Computed values

Q: What does r²SCAN give for D022-scandium trialuminide?
A: The atomic volume is 18 Å^3/atom.

Task: estimate the r²SCAN result for monoclinic KTeO2Br (P21/m, no. 11).
Answer: atomic volume 23 Å^3/atom